{"compound": "non-crystalline HfO2 layer over a non-crystalline Al2O3 underlayer", "system": "O atom (bonded to 4 Hf at 2.00 to 2.37 Å; 2.2 Å from the defect's centre; 2.2 Å into the amorphous HfO2 from the interface) at an O vacancy (charge 0; 0.5 Å into the amorphous HfO2 from the interface) in a stack", "method": "r2SCAN ΔSCF on HSE06 geometries", "remark": "atoms' shifts narrowly missed their lab check; one small model of the interface", "O 1s core-level shift with respect to the mean binding energy in the interior of a-HfO2 without the defect [eV]": 0.81}
{"compound": "rhodium silicide", "space_group": "Pnma, orthorhombic", "system": "Mg in an interstitial position", "method": "RPBE on r2SCAN geometries", "remark": "not checked against measurements; it pushes an atom of Si off its site", "Mg defect formation energy (reference: elemental bulk Mg) [eV]": 2.72}
{"compound": "Ta2C", "space_group": "P-3m1", "system": "K migration by the vacancy mechanism, on Ta's site, paired with a vacancy of Ta", "method": "r2SCAN", "remark": "not checked against measurements", "binding energy of the solute–vacancy pair (positive values mean binding) [eV]": 3.09}
{"compound": "perfect crystal of L12 Al3Sc", "system": "tension normal to (210) at 0 K, lateral lattice fixed, no shear, smallest cell so no slip is possible, tensile stress positive", "method": "RPBE", "stress along the loading direction at 33.75% strain [GPa]": 14.5, "stress along the loading direction at 34.5% strain [GPa]": 14.5, "stress along the loading direction at 36% strain [GPa]": 14.3, "stress along the loading direction at 39% strain [GPa]": 13.8, "stress along the loading direction at 42% strain [GPa]": 13.3}
{"compound": "third transition state in the aqueous cleavage of the Ge-O bond of GeF3-OSi(OH)3 (a cluster model of a silicate of Ge) by HF", "system": "3 further explicit waters, etchant at 1 mol/L, associative path; at this point: H transfer", "method": "B3LYP-D4/C-PCM", "Ge–O(leaving group) distance [angstrom]": 1.945, "imaginary frequency magnitude [1/cm]": 280}
{"compound": "amorphous gallium zinc oxide with an atomic Ga:Zn ratio of 1:1", "system": "Ga atom (bonded to 5 O; 3.97 Å from the defect) at an O vacancy holding two H (charge 0; as two H on metals; the missing O was bonded to 1 Ga and 2 Zn; nearest metals Ga at 1.8 Å, Zn at 2.0 Å, Zn at 2.1 Å, Zn at 2.8 Å and Zn at 3.7 Å)", "method": "LAK on r2SCAN geometries", "remark": "such values missed their lab check; a learned potential made the glass", "quadrupole interaction constant C_Q of the ⁷¹Ga nucleus [MHz]": -27.0}
{"compound": "monoclinic zirconium dioxide", "system": "Ti-vacancy pair (Ti_Zr–V_O), charge +1, spin 1/2, on the O site with 3 Zr at a mean 2.09 Å, about C1 symmetry, nucleus: Zr with 7 O at 2.07 to 2.31 Å, 3.34 Å from the atom with the most spin", "method": "r2SCAN on HSE06 geometries", "remark": "hardly checked against measurements for such a metal; the isotropic part lacks core polarization; in a test radical the isotropic part was over 25% off the all-electron value", "anisotropic component (A∥ − A_iso)/2 of the ⁹¹Zr hyperfine tensor [MHz]": -0.41}
{"compound": "adsorbate-free RuAl(110)", "system": "ordered monolayer of the phosphonic acid C6H6F9O3P (R-PO(OH)2 → RPO3H* + ½ H2, R = 1H,1H,2H,2H-perfluorohexyl), areal density 2.66 nm⁻², 1-molecule supercell", "method": "rev-vdW-DF2", "remark": "this kind of calculation missed its lab check; r2SCAN+rVV10's magnetism here may be an artefact", "SAM thickness (uncoated surface's top atom to molecules' top atom, H atoms excluded) [angstrom]": 8.8}